DFT results

| Crystal | Space group | Theory | Largest atomic magnetic moment [μ_B] | net magnetization [T] | Ferromagnetic stabilization energy relative to the lowest competing magnetic order [meV per magnetic atom] |
|---|---|---|---|---|---|
| TiRuSbO6 | P312 | r²SCAN | 0.62 | 0.00 | -8 |